## AgIn8Al7O24 [P-6m2]
r2SCANh results
calculated energy gap including spin-orbit interaction: 1.68 eV
mass density: 6.03 g/cm³
energy relative to competing phases: 65 meV per atom